{"formula": "C14H28Cu2O20", "sg": "P-1", "xc": "r2SCAN+rVV10 shifted to the HSE06 gap", "refractive index at 589 nm (at 56° from a)": 1.56, "refractive index at 589 nm (at 36° from a)": 1.79, "refractive index at 589 nm (at 29° from c)": 1.80}